Calculated properties

We ran rev-vdW-DF2 on H loss from SiH3Cl* to give SiH2Cl* and H* on the Si-terminated (110) facet of Mo3Si already carrying 8.9 Si adatoms per nm² (surface cell area 1.35 nm²) (remark: this method missed its lab check on clean surfaces' barriers; it binds differently on the clean surface) and found that its transition-state destabilization relative to the clean surface, both energies referenced to the gas (positive = less stable) is 1.46 eV.

We ran optB88-vdW//rev-vdW-DF2 on the reaction SiH2I2* → SiHI2* + H* on Si-terminated CoSi2(111) precovered with 3.6 CO per nm² (1.12 nm² cell) (remark: the same calculation in rev-vdW-DF2 missed its lab check on clean surfaces' barriers; the clean surface's value is doubtful) and found that its transition-state destabilization relative to the clean surface, both energies referenced to the gas (positive = less stable) is 0.27 eV.